DFT results

[r2SCAN with HSE06 band edges] crystalline Zr3TiN4/a-HfO2 interface, with 7 interfacial O atoms per nm² (remark: a learned potential made the glass; doubtful): hole barrier = 3.504 eV
[r2SCAN meta-GGA] Y3Ga on amorphous HfO2 (remark: a learned potential made the glass; this method failed a lab check: effective work function on HfO₂): effective work function = 3.217 eV
[r2SCAN+rVV10] Pmmn CrSBr(001) on Fd-3m Ge(110): work of separation = 0.25 J/m², shortest distance across = 3.49 Å, interface dipole = 0.95 eV
[r2SCAN+rVV10] single-layer ZrS2 in contact with RhTe2: unrelaxed work of separation = 0.282 J/m², spacing = 3.28 Å, work function of the contact = 5.169 eV, change of vacuum level on adding the sheet = 0.186 eV
[r2SCAN meta-GGA] S in place of Si at the interface of NiSi2(110) on Si(110), 1.59×10¹⁴ per cm² (remark: an idealized interface; this method failed its lab check): segregation energy (from the interior of Si) = -1.32 eV, segregation energy (from the interior of NiSi2) = -1.13 eV, partition energy (inside NiSi2 less inside Si) = -0.19 eV, shift of the electron barrier (doped less clean) = -0.09 eV
[r2SCAN+rVV10] Co2MnSn(110) on BAs(110): shortest distance across = 2.07 Å, interface dipole = -0.36 eV
[r2SCAN+rVV10 with HSE06 band edges] Ge2Sb2Te5(0001)/TlI(001) interface: valence offset (film less substrate) = 0.78 eV
[r2SCAN+rVV10] P-6m2 WN(0001) on I41/amd SrCu2O2(100) (remark: this method failed a lab check: work of separation): work of separation = 2.64 J/m²
[r2SCAN+rVV10] Ir(111) on CaZrO3(001) (orthorhombic perovskite structure): spacing = 2.00 Å
[r2SCAN+rVV10 with HSE06 band edges] single-layer WSe2 in contact with PtTe (remark: this method failed a lab check: a barrier's change between two contacts, against spectra): electron barrier = 1.25 eV, hole barrier = 0.499 eV
[r2SCAN+rVV10] Ag2F(10-10) on Ga2AsP(100) [zincblende (110)]: shortest distance across = 1.88 Å, interface dipole = -0.09 eV
[r2SCAN meta-GGA] MoP on AlN(000-1): interface energy = 2.05 J/m²
[r2SCAN+rVV10 with HSE06 band edges] InGaZnO4(11-20)/GeS(100) interface: valence offset (film less substrate) = -2.01 eV, conduction offset (film less substrate) = -0.72 eV
[r2SCAN meta-GGA] MgRh on In2AsP(001): interface energy = -0.12 J/m²
[r2SCAN+rVV10] Mo3Te4(10-11) on ZnPtF6(01-12): shortest distance across = 2.15 Å, interface dipole = -1.44 eV
[r2SCAN+rVV10 with HSE06 band edges] monolayer WS2 on Ag(100) (remark: this method failed a lab check: a barrier's change between two contacts, against spectra): electron barrier = 0.508 eV, hole barrier = 1.558 eV
[r2SCAN+rVV10 with HSE06 band edges] WN(10-10)/SiC(110) (F-43m) contact (remark: this method failed a lab check: a barrier's change between two metals on one substrate): electron barrier = 0.52 eV, hole barrier = 1.70 eV [experimental value: WN on SiC (4H): Schottky barrier for electrons = 0.91 eV (n-type, before anneal)]
[r2SCAN+rVV10] YPt3(110) on ferroelectric orthorhombic ZrO2(110) (remark: this method failed a lab check: work of separation): work of separation = 1.91 J/m²
[r2SCAN+rVV10 with HSE06 band edges] InAs(110)/PbTi3O7(100) interface: valence offset (film less substrate) = 1.58 eV, conduction offset (film less substrate) = -1.41 eV
[r2SCAN+rVV10] TiRe(100) on AlInP2(100) [zincblende (110)] (remark: this method failed a lab check: work of separation): work of separation = 3.94 J/m²
[r2SCAN meta-GGA] MoB/AlGaAs2(001) metal-semiconductor junction: interface energy = 1.94 J/m²
[r2SCAN meta-GGA] Mo in place of Co at the interface of CoSi2(001) on Si(001), sevenfold, 0.84×10¹⁴ per cm² (remark: another sort of site lies lower; an idealized interface; this method failed its lab check): shift of the electron barrier (doped less clean) = -0.05 eV
[r2SCAN+rVV10] Cmcm BaPd(010) on P213 FeSi(100): shortest distance across = 2.72 Å, interface dipole = -2.49 eV
[r2SCAN+rVV10] BaPd(010) on PtIn2(110): work of separation = 1.37 J/m², shortest distance across = 2.90 Å, contact potential = -2.37 eV